DFT results

With rev-vdW-DF2, we obtain for orthorhombic calcium silicon nitride an E<sub>form</sub> of -1.4 eV atom⁻¹.
Experimentally, Ir2S3 (Pbcn) has a formation enthalpy of -56 kcal/mol (298 K). Calculations on iridium(III) sulfide [Pbcn] (geometry: r2SCAN) with RPA yield an E<sub>form</sub> of -0.4 eV atom⁻¹.
In experiments on CoF2 (P42/mnm), the formation enthalpy is -671.5 kJ/mol, or -2.32 eV/atom (298.15 K). Calculations on CoF2 [P42/mnm] with DFT (LDA) yield an E<sub>form</sub> of -1.7 eV atom⁻¹.
When CdSiP2 (I-42d) is measured, the formation enthalpy is -108.8 kJ/mol. With revPBE+D3, we obtain for chalcopyrite cadmium silicon phosphide an E<sub>form</sub> of -0.2 eV atom⁻¹.